Simulation summary

ordered MgSe0.25Te0.75 (Pmm2, No. 25)
functional: r²SCAN+D3(BJ)
Hill shear modulus: 14.52 GPa
Young's modulus (Voigt–Reuss–Hill average): 39.06 GPa
polycrystalline Poisson's ratio ν (Hill average): 0.345
isotropic aggregate VP: 4.053 km s⁻¹
S-wave velocity of the polycrystalline material: 1.973 km s⁻¹

WTiO4 (Cmmm)
functional: MACE-MPA-0 (machine-learned potential)
remark: doubtful: it relaxed to a cell whose proportions differ from the given one's by over 8%
Hill shear modulus: 70.39 GPa
Young's modulus (Voigt–Reuss–Hill average): 188.0 GPa

NaLaZr2O6 (P4/mmm)
functional: PBE
Hill shear modulus: 75.30 GPa
Young's modulus (Voigt–Reuss–Hill average): 194.8 GPa
elastic stiffness constant C11: 291.5 GPa
elastic stiffness constant C12: 62.68 GPa
elastic stiffness constant C13: 98.92 GPa

ZrCaO2Se (P4/mmm, No. 123)
functional: PBEsol
Hill shear modulus: 59.14 GPa
Young's modulus (Voigt–Reuss–Hill average): 150.4 GPa
elastic stiffness constant C11: 316.5 GPa
elastic stiffness constant C12: 82.08 GPa
elastic stiffness constant C13: 27.02 GPa

Si5C3 (P-43m)
functional: PBEsol
Hill shear modulus: 111.9 GPa
Young's modulus (Voigt–Reuss–Hill average): 273.9 GPa
elastic stiffness constant C11: 277.6 GPa
elastic stiffness constant C12: 109.3 GPa
elastic stiffness constant C44: 135.4 GPa

Ni3MnCs4F12 (R-3m, No. 166)
functional: PET-OMat-S (machine-learned potential)
Hill shear modulus: 23.11 GPa
Young's modulus (Voigt–Reuss–Hill average): 59.70 GPa
elastic stiffness constant C11: 76.89 GPa
elastic stiffness constant C12: 31.57 GPa
elastic stiffness constant C13: 29.07 GPa
elastic stiffness constant C33: 99.07 GPa

ordered Mg0.75Zn0.25O (Cmmm, No. 65)
functional: rigid-ion Morse (force field)
Hill shear modulus: 103.6 GPa
Young's modulus (Voigt–Reuss–Hill average): 259.1 GPa
ΔE relative to Pm-3m: -1.14 meV atom⁻¹

ordered Ge2.5Si0.5N4 (I-4, No. 82)
functional: PBE
Hill shear modulus: 106.3 GPa
Young's modulus (Voigt–Reuss–Hill average): 269.3 GPa
elastic stiffness constant C11: 273.6 GPa
elastic stiffness constant C12: 151.3 GPa
elastic stiffness constant C13: 150.8 GPa

SnPbCs2Br6 (P4/m, No. 83)
functional: PET-OMat-S+D3(BJ) (machine-learned potential)
Hill shear modulus: 7.71 GPa
Young's modulus (Voigt–Reuss–Hill average): 20.56 GPa
elastic stiffness constant C11: 26.39 GPa
elastic stiffness constant C12: 17.79 GPa
elastic stiffness constant C13: 12.90 GPa
elastic stiffness constant C33: 48.93 GPa

Al3P2As (Imm2, No. 44)
functional: GFN1-xTB (tight binding)
Hill shear modulus: 35.37 GPa
Young's modulus (Voigt–Reuss–Hill average): 90.70 GPa
polycrystalline Poisson's ratio ν (Hill average): 0.282
empirically estimated Vickers hardness: 5.341 GPa
isotropic aggregate VP: 6.436 km s⁻¹
S-wave velocity of the polycrystalline material: 3.545 km s⁻¹

PbSi11 (P3m1)
functional: PBEsol
Hill shear modulus: 41.56 GPa
Young's modulus (Voigt–Reuss–Hill average): 106.9 GPa
elastic stiffness constant C11: 142.3 GPa
elastic stiffness constant C12: 54.10 GPa
elastic stiffness constant C13: 49.77 GPa
elastic stiffness constant C33: 157.7 GPa

SrBaAsCl (P4/mmm, No. 123)
functional: PET-OMat-S (machine-learned potential)
Hill shear modulus: 18.82 GPa
Young's modulus (Voigt–Reuss–Hill average): 47.13 GPa
elastic stiffness constant C11: 54.94 GPa
elastic stiffness constant C12: 27.07 GPa
elastic stiffness constant C13: 9.92 GPa
elastic stiffness constant C33: 81.55 GPa

wurtzite gallium arsenide
functional: Tersoff (force field)
Hill shear modulus: 39.21 GPa
Young's modulus (Voigt–Reuss–Hill average): 99.89 GPa
ΔE relative to the ZB phase: 0.00 meV atom⁻¹
experiment: GaAs (phase not stated): shear modulus = 46.6 GPa (isotropic average); GaAs (zincblende, F-43m): Young's modulus = 120.4 GPa (isotropic polycrystal average)

ordered AlP0.5As0.5 (R3m, No. 160)
functional: PET-OMAD-S (machine-learned potential)
Hill shear modulus: 38.57 GPa
Young's modulus (Voigt–Reuss–Hill average): 98.95 GPa
elastic stiffness constant C11: 136.6 GPa
elastic stiffness constant C12: 51.18 GPa
elastic stiffness constant C13: 41.35 GPa
elastic stiffness constant C33: 141.9 GPa

SnZrBa2S6 (P4/mmm, No. 123)
functional: MACE-MPA-0 (machine-learned potential)
Hill shear modulus: 27.85 GPa
Young's modulus (Voigt–Reuss–Hill average): 71.60 GPa
elastic stiffness constant C11: 111.2 GPa
elastic stiffness constant C12: 29.86 GPa
elastic stiffness constant C13: 30.65 GPa
elastic stiffness constant C33: 97.01 GPa

Pb5CoY (P4/mmm, No. 123)
functional: PET-OMat-S (machine-learned potential)
Hill shear modulus: 7.79 GPa
Young's modulus (Voigt–Reuss–Hill average): 22.21 GPa
elastic stiffness constant C11: 60.23 GPa
elastic stiffness constant C12: 54.44 GPa
elastic stiffness constant C13: 37.32 GPa
elastic stiffness constant C33: 67.95 GPa